Simulation summary

Crystal & Symmetry & Case & Theory & Remark & Result \\
\hline
AgNpSe$_{2}$ (silver neptunium selenide) & #14 & - & DFT (r2SCAN) & - & theoretical density 8.53 g/cm^3; formation energy ΔE$_{cp}$ relative to the most competing phases 17 meV/atom; cohesive energy of the solid 4.33 eV per atom \\
ternary skutterudite Rh$_{2}$Ge$_{3}$Se$_{3}$ & #148 & - & strained cells' stresses (r2SCAN) & - & AMSET input longitudinal modulus 201 GPa \\
Al2 Cu2 Se3 Te1 & #5 & - & DFT (r2SCAN) & - & B$_{0}$ 67 GPa \\
calcium orthostannate & #55 & - & r2SCAN, of the electrons alone, at long wavelengths & - & refractive index n 1.914; double refraction 0.057 \\
HfTi2AlN & Cmcm & - & DFT (r2SCAN) & - & volume per atom 15 Å3/atom \\
LuGaO$_{3}$ (lutetium gallium oxide) & #185 & - & r2SCANh, of the electrons alone, at long wavelengths & - & double refraction 0.002; refractive index n 1.946 \\
double perovskite Sr$_{2}$HoSbO$_{6}$ & - & - & hybrid DFT (HSE06) & 4f levels left out & computed minimum vertical gap between the valence and conduction bands 5.79 eV \\
AuGaSe$_{2}$ (gold gallium selenide) & #9 & - & rev-vdW-DF2 & - & theoretical density 7.27 g/cm^3 \\
Ag$_{2}$ZnIn$_{2}$S$_{5}$ (silver zinc indium sulfide) & #20 & temperature: 900, carriers: holes, doping: 19 & DFT (r2SCAN) & - & best-to-worst-axis S²σ ratio at 900 K from AMSET, at the hole concentration that maximises the best-axis S²σ 2.7; peak p-type ZT at 900 K with an assumed lattice thermal conductivity 0.40; deformation potential E$_{def}$ of the valence band 2.3 eV; ε$_{∞}$ (AMSET input) 6.4; static dielectric constant used in AMSET 9.5; effective polar-mode energy E$_{po}$ 35 meV \\
BaNi2Si2 & I4/mmm & - & DFT (r2SCAN) & - & elastic shear modulus 26 GPa; E 69 GPa \\
Al2 Ge1 N4 Zn1 & #31 & - & hybrid DFT (HSE06) & - & volume per atom 11 Å3/atom \\
Sr$_{2}$ZnS$_{3}$ (strontium zinc sulfide) & #62 & - & hybrid DFT (HSE06) & - & computed minimum vertical gap between the valence and conduction bands 3.34 eV \\
H1 Sb2 Zr1 & #160 & - & r2SCAN, intrinsic part, bands filled at 300 K & - & r2SCAN spin Hall conductivity with spin polarization parallel to the spin current 31 ħ/e S/cm; spin Hall conductivity (r2SCAN) -22 ħ/e S/cm \\
Ba3FeMoO7 & I4mm & - & r2SCAN+U & - & theoretical density 6.28 g/cm^3; formation energy ΔE$_{cp}$ relative to the most competing phases 2 meV/atom \\
Ag2CdSnTe4 & I-42m & - & Boltzmann equation in r2SCAN+rVV10 & - & relative coherence contribution to the lattice thermal conductivity at 300 K (dispersion-corrected r2SCAN) 10.07 %; ratio of κ$_{L}$ in the most conductive direction to that in the least conductive at 300 K (Boltzmann transport, r²SCAN) 1.20; 300 K lattice thermal conductivity (LTC) in the lowest-κ direction from r2SCAN Boltzmann transport calculations 0.83 W m-1 K-1; average frequency-normalised phonon broadening at 300 K from r2SCAN including dispersion interactions 5.1 %; r2SCAN BTE lattice thermal conductivity at 300 K, averaged over x, y and z 0.94 W m-1 K-1 \\
Ge3 Te4 & #12 & - & HSEsol & - & volume per atom 30 Å3/atom \\
SrY2S4 & Pnma & temperature: 300 & hybrid DFT (HSE06) & - & highest principal lattice thermal conductivity at 300 K from the Peierls–Boltzmann equation with the HSE06 hybrid functional 3.57 W m-1 K-1; orientation-averaged phonon thermal conductivity at 300 K excluding phonon-isotope scattering (BTE with the HSE06 hybrid functional) 2.27 W m-1 K-1; fraction of the scattering of heat-carrying phonons arising from four-phonon (4ph) processes in an HSE06 Boltzmann transport calculation at 300 K 12.4 %; mean free path above which phonons carry half of the heat at 300 K (Boltzmann transport, HSE06) 22.9 nm; phonon thermal conductivity along a at 300 K from the BTE with HSE06 force constants 1.34 W m-1 K-1; κ$_{lat}$ along the b axis at 300 K from the phonon Boltzmann equation in HSE06 3.57 W m-1 K-1 \\
Ba$_{2}$HfS$_{4}$ (barium hafnium sulfide) & #139 & - & HSE06 with spin-orbit coupling where it matters, over all directions & - & effective mass of electrons 0.29 m_0 \\
hexagonal TbFe4C & P6/mmm, #191 & - & DFT (r2SCAN) & - & theoretical density 8.44 g/cm^3; formation energy ΔE$_{cp}$ relative to the most competing phases 87 meV/atom; DOS(E$_{F}$) 0.36 per eV per atom \\
Ge2 Li4 N6 Sr3 & #12 & - & r2SCANh & - & electronic contribution to the dielectric constant 4.77; lowest optical phonon frequency at Γ 50 cm⁻¹; top of the phonon spectrum at Γ with the LO–TO correction applied 801 cm⁻¹ \\
LiNiVO4 & P4122 & temperature: 300 & Boltzmann equation in the hybrid HSE06 & without scattering by spins & Tr(κ$_{ph}$)/3 at 300 K at the HSE06 level 4.5 W m-1 K-1; smallest eigenvalue of κ$_{lat}$ (HSE06, phonon BTE, T = 300 K) 4.49 W m-1 K-1; HSE06 Boltzmann-transport lattice thermal conductivity anisotropy (highest/lowest direction) at 300 K 1.01 \\
In8 O14 Si1 & #26 & - & r2SCAN with independent particles and HSE06's gap & - & polarization anisotropy of the absorption onset 0.26 eV; high-frequency dielectric constant ε$_{∞}$ in the independent-particle approximation 3.54; maximum theoretical power conversion efficiency (PCE) of a solar absorber layer 500 nm thick 6.7 %; α at λ = 589 nm 0.00 per μm \\
W$_{3}$CoB$_{3}$ (tungsten cobalt boride) & #63 & - & DFT (r2SCAN) & - & E$_{form}$ -0.4 eV per atom \\
LuInO3 & Ibca & - & DFT (r2SCAN) & - & volume per atom 14 Å3/atom \\
Mg2 S1 Te1 & #160 & - & r2SCAN+rVV10 & - & B$_{0}$ 46 GPa \\
intermetallic Y$_{4}$PtZn & #216 & (110) surface plane & DFT (r2SCAN) & - & specific surface energy 1.2 J/m^2 \\
ZnBe$_{2}$S$_{3}$ (zinc beryllium sulfide) & #43 & - & DFT (r2SCAN) & - & Λ$_{50}$ at 300 K (phonon BTE, r2SCAN) 345.6 nm; average lattice thermal conductivity κ$_{L}$ at 300 K without isotope scattering (Boltzmann transport equation, r2SCAN) 20.43 W m-1 K-1; τ$_{4ph}$⁻¹/τ$_{tot}$⁻¹ for heat-carrying modes (r2SCAN-BTE, T = 300 K) 4.9 % \\
MgB & R-3m & - & r2SCAN+rVV10 & - & E$_{form}$ -0.1 eV per atom \\
Bi4 S1 Te5 & #8 & (40$\bar{1}$) surface plane & r2SCAN+D4 & - & specific surface energy 0.3 J/m^2 \\
intermetallic BaCaPd & #14 & - & DFT (r2SCAN) & - & B$_{0}$ 24 GPa \\
LiTa3O8 & C2/c & - & r2SCAN with the gap of HSE06, with independent particles & - & highest principal refractive index n$_{max}$ (633 nm) 2.22 \\
Li$_{5}$Cu$_{2}$Ni$_{3}$O$_{10}$ (lithium copper nickel oxide) & #2 & - & DFT (r2SCAN) & - & E$_{form}$ -1.4 eV per atom \\